{"formula": "bare non-crystalline InGaZnO4", "case": "surface Zn atom (bonded to 3 O, and to O of the adsorbate; 1.6 Å below the adsorbate-free surface's top heavy atom) beside reacted acetic acid (split into C2H3O2 (on In and Zn) and H (on O)), θ = 0.86 nm⁻²", "xc": "HSE06 ΔSCF on r2SCAN+rVV10 geometries", "remark": "its lab check passed, but had no case like this; one small patch, and a learned potential made the glass; its calibration, in a metal, may not carry over; other products may be lower", "Zn 2p3/2 XPS binding energy referred to the vacuum level of the surface before adsorption and calibrated to a single measured peak [eV]": 1027.87}
{"formula": "fluorinated wurtzite ZnO(10-10), with 11.9 F per nm²", "case": "surface Zn atom (bonded to 3 F and O, and to Cl of the adsorbate; 1.4 Å below the adsorbate-free surface's top heavy atom; Zn-F 1.93 to 2.13 Å, Zn-O 2.05 Å, Zn-adsorbate Cl 2.30 Å) beside reacted HfCl4 (split into Cl3Hf (on F, O and Zn) and Cl (on Zn)), θ = 0.75 nm⁻²", "xc": "HSE06 ΔSCF on r2SCAN+rVV10 geometries", "remark": "its lab check passed, but had no case like this; the surface is metastable, as it has a lower form; its calibration, in a metal, may not carry over; other products may be lower", "Zn 2p3/2 XPS binding energy referred to the vacuum level of the surface before adsorption and calibrated to a single measured peak [eV]": 1029.23}